HSEsol run on Pd2AsPBr2 (space group P21) finished: calculated electronic band gap = 0.5 eV
PET-OMAD-S (machine-learned potential) run on zinc indium telluride (space group I4̄) finished: average volume per atom = 33 Å³/atom
r2SCAN+rVV10 run on diboron trioxide (space group R3̄c), two-dimensional crystal, number of layers: 3 finished: m_e* = 0.58 m₀
r2SCAN+D3(BJ) run on Sn₃S₂Se₄ (space group C2/m), two-dimensional crystal, thickness 1 layer finished: ionization potential = 6.5 eV